Co2AlCu (P4mm) by PET-OMat-S (machine-learned potential) => formation energy -0.1 eV/atom
LuRu2GeC (Cmcm) by DFT-r2SCAN (remark: doubtful: it includes the strain energy of another functional's geometry) => formation energy -0.5 eV/atom
Hf2Ga3 (Cmcm) by PET-OMat-S (machine-learned potential) => formation energy -0.4 eV/atom
Ba2PbO2S2 (P21/m) by MACE-MPA-0 (machine-learned potential) => formation energy -1.6 eV/atom
Sr2Zn3Al5 (P-4m2) by DFT-PBEsol => formation energy -0.2 eV/atom
TaRuCo2 (I4/mmm) by DFT-r2SCAN => formation energy 0.0 eV/atom
Hf2Nb3CrN6 (P3m1) by DFT-r2SCAN (remark: doubtful) => formation energy -1.3 eV/atom
Ag3Cu3Al (R3m) by N12 (remark: doubtful: it includes the strain energy of another functional's geometry) => formation energy 0.0 eV/atom
MoCu3 (Pmmm) by mBEEF (remark: doubtful: it includes the strain energy of another functional's geometry) => formation energy 0.2 eV/atom
Hf9Ni11 (I4/m) by MACE-MPA-0 (machine-learned potential) => formation energy -0.5 eV/atom
Ni5Al6 (Immm) by DFT-r2SCAN => formation energy -0.6 eV/atom
AgSi2AsP2 (Cc) by PET-OMat-S (machine-learned potential) => formation energy -0.1 eV/atom